First-principles data

The etch step (*Ge)(*Si)(*SiF)GeF + HF(g) → (*Si)(*SiF)GeF2 + *GeH (HF breaking the Ge-Ge back bond) on (2×1)-reconstructed Si0.5Ge0.5(100) surface with each dimer atom terminated by one fluorine atom (reacting Ge with initial Ge–F 1.75 Å, Ge–Si 2.40 and 2.47 Å and Ge–Ge 2.43 Å, 2.43 Å bond cleaved, 1.22 nm² supercell) was studied in r2SCAN+rVV10 (remark: its k-points omit Γ, so the gap may be too wide; one random arrangement of the alloy), where its E_HOMO (slab, before reaction, vs. vacuum) equals -7.05 eV and its vacuum-referenced lowest unoccupied eigenvalue of the slab prior to the step equals -5.64 eV. Within r2SCAN+rVV10, the etch step (*O)3SiF + HF(g) → (*O)2SiF2 + *OH (HF breaking the Si-O back bond) on amorphous SiO2 surface with 4.1 fluorine atoms per square nanometer (attack on the 1.64 Å bond of the Si with pre-reaction bonds to F (1.56 Å) and O (1.61, 1.62, 1.64 Å), in a cell of 1.45 nm²) (remark: one edge is a state of the slab's back; one patch of a glass that a learned potential made; one site of one small amorphous model; the surface is metastable, as it has a lower form) is found to have an E_HOMO (slab, before reaction, vs. vacuum) of -8.84 eV and a vacuum-referenced lowest unoccupied eigenvalue of the slab prior to the step of -2.35 eV.